Computed values

formula & space group & system & method & enthalpy of formation [eV atom⁻¹] \\
\hline
InCsO$_{2}$ & Pna2$_{1}$ & - & DFT-r2SCAN & -1.7 \\
Ca$_{4}$Ag$_{4}$Bi$_{4}$Ge$_{4}$O$_{3}$H$_{3}$Se$_{14}$Cl & P-1 & - & r²SCAN+rVV10 & -0.9 \\
TaNiB & Pnma & - & DFT-r2SCAN & -0.7 \\
GdLu$_{7}$Mo$_{11}$O$_{48}$S & P1 & - & DFT-r2SCAN & -2.7 \\
Ir$_{6}$Y$_{7}$ & R-3m & non-spin-polarized & DFT-r2SCAN & -0.8 \\
SrLa2Sb2Se3 & P4/nmm & - & r²SCAN+rVV10 & -1.9 \\
MoIn$_{4}$Ni$_{8}$Te$_{8}$ & P6$_{3}$/mmc & - & r²SCAN+rVV10 & -0.2 \\
AlGaAg$_{2}$Se$_{4}$ & I-4 & - & HSEsol & -0.7 \\
Zr$_{14}$N$_{19}$ & Cmcm & - & DFT-r2SCAN & -1.7 \\
HgAg$_{2}$GeSe$_{2}$S$_{2}$ & Pc & - & DFT-r2SCAN & -0.3 \\
Sc3Mn18Sn19 & P6/mmm & - & DFT-r2SCAN & -0.1 \\
OsKO$_{3}$ & Cmmm & - & DFT-r2SCAN & -1.4 \\
GaInSbAs & Pna2$_{1}$ & - & DFT-HSE06 & -0.3 \\
Sn$_{2}$HfS$_{6}$ & P-31m & - & r²SCAN+rVV10 & -0.9 \\
Ti4AlPbC2 & P63/mmc & - & DFT-r2SCAN & -0.7 \\
Sr$_{2}$KNClF & P3m1 & - & DFT-r2SCAN & -2.1 \\